DFT results

## a-SiO2 terminated by OH at an areal density of 4.1 nm⁻², loss peak (mostly the O-H stretch of hydrogen-bonded OH bonded to Ru and Si) in the infrared difference spectrum (after less before, reacting groups only, field normal to the surface, 20 cm-1 line width) of the step O-H* + O-Ru(C5H5)* → (O)2Ru* + CpH (earlier: RuCp2 binds at O-H and loses Cp as CpH), 1.5 nm² supercell
r2SCAN+rVV10 results
remark: not checked against measurements; one small patch, and a learned potential made the glass; the product may have lower forms
decrease in IR intensity per cell (single-line equivalent, matched by peak height): 2.4 km/mol